Calculated properties

[LAK with a full core hole on r2SCAN geometries] a-InGaZnO (In:Ga:Zn = 3:2:1), O atom (neighbours Ga at 1.86 Å (which has 5 O), In at 2.10 Å (6 O), In at 2.12 Å (6 O)), defect-free, quenched sample 7, 1 eV broadening, energy scale calibrated to ZnO's measured peak (remark: such values missed their lab check; a learned potential made the glass): rising-edge energy at 0.25 Mb in the O K-edge absorption spectrum = 531.96 eV, E_centroid (O K-edge XAS, 528–548 eV) = 538.61 eV, photon energy of the 1st of 2 absorption maxima at the oxygen K edge = 534.7 eV, photon energy of O K-edge absorption peak 2 of 2 = 540.1 eV
[r2SCAN with half a core hole] amorphous InGaZnO4 (cooled at 270 K/ps), O atom (neighbours Ga at 1.89 Å (which has 4 O), Zn at 1.99 Å (4 O), Zn at 2.02 Å (4 O), Ga at 2.08 Å (5 O)), defect-free, quenched sample 8, 1 eV broadening, energy scale calibrated to ZnO's measured peak (remark: such values missed their lab check; a learned potential made the glass): rising-edge energy at 0.25 Mb in the O K-edge absorption spectrum = 532.57 eV, E_centroid (O K-edge XAS, 528–548 eV) = 539.33 eV, photon energy of the 1st of 3 absorption maxima at the oxygen K edge = 534.9 eV, photon energy of O K-edge absorption peak 2 of 3 = 538.8 eV, O K-edge XAS peak energy E_peak (3rd of 3) = 540.7 eV